DFT-r2SCAN gives NiZn2Ga (P63/mmc) a minimum eigenvalue of the electron-phonon resistivity tensor ρ_e-ph at 300 K of 6.36 micro-ohm cm.

DFT-PBEsol gives Fe3Pd (Fm-3m) a minimum eigenvalue of the electron-phonon resistivity tensor ρ_e-ph at 300 K of 4.18 micro-ohm cm, an average phonon-limited current spin polarization of 95 %, a magnitude of the mean spin polarization P of the phonon-limited conductivity of 95 % and a max. current spin polarization P_max over all directions (e–ph scattering only) of 95 %.

DFT-r2SCAN predicts that hexagonal yttrium zirconium boride YZrB4 (P6/mmm) (spin-orbit: if heavy) has a minimum eigenvalue of the electron-phonon resistivity tensor ρ_e-ph at 300 K of 8.49 micro-ohm cm, a ratio of the largest to the smallest principal resistivity of 1.32, a ρ_ph(77 K) from Ziman's formula (r2SCAN, with any SOC correction) of 0.49 micro-ohm cm, a relative increase in electron-phonon resistivity with temperature at 300 K in r²SCAN (spin-orbit correction included, if any) of 0.507 % per K, a Drude momentum relaxation time of electrons at 300 K in r2SCAN, with any spin-orbit coupling correction included of 19.2 fs and a bare plasma frequency from the r2SCAN functional, after any correction for spin-orbit effects of 5.25 eV.

DFT-r2SCAN predicts that Sc4GaGe3O4 (P3m1) has a minimum eigenvalue of the electron-phonon resistivity tensor ρ_e-ph at 300 K of 34.03 micro-ohm cm.

DFT-PBEsol gives cubic intermetallic LiPdGa2 (Fm-3m) a minimum eigenvalue of the electron-phonon resistivity tensor ρ_e-ph at 300 K of 9.95 micro-ohm cm, a ratio of the largest to the smallest principal resistivity of 1.00, a ρ_ph(77 K) from Ziman's resistivity formula of 1.88 micro-ohm cm, a phonon-limited temperature coefficient of resistivity α (300 K) of 0.355 % per K, an electron momentum relaxation time at 300 K (Drude model) of 9.7 fs and a ħω_p (PBEsol) of 7.14 eV.

DFT-PBEsol gives hexagonal Ba2C12HF (P-6m2) a minimum eigenvalue of the electron-phonon resistivity tensor ρ_e-ph at 300 K of 6.79 micro-ohm cm, a ratio of the largest to the smallest principal resistivity of 153.11, a ρ_ph(77 K) from Ziman's resistivity formula of 1.53 micro-ohm cm, a phonon-limited temperature coefficient of resistivity α (300 K) of 0.536 % per K, an electron momentum relaxation time at 300 K (Drude model) of 26.5 fs and a ħω_p (PBEsol) of 4.27 eV.

DFT-r2SCAN gives tetragonal intermetallic NiZnAl4 (P4/mmm) (spin-orbit: if heavy) a minimum eigenvalue of the electron-phonon resistivity tensor ρ_e-ph at 300 K of 5.17 micro-ohm cm, a ratio of the largest to the smallest principal resistivity of 1.34, a ρ_ph(77 K) from Ziman's formula (r2SCAN, with any SOC correction) of 0.56 micro-ohm cm, a relative increase in electron-phonon resistivity with temperature at 300 K in r²SCAN (spin-orbit correction included, if any) of 0.399 % per K, a Drude momentum relaxation time of electrons at 300 K in r2SCAN, with any spin-orbit coupling correction included of 16.8 fs and a bare plasma frequency from the r2SCAN functional, after any correction for spin-orbit effects of 7.17 eV.

DFT-r2SCAN gives MgZrH4 (R-3m) a minimum eigenvalue of the electron-phonon resistivity tensor ρ_e-ph at 300 K of 13.79 micro-ohm cm.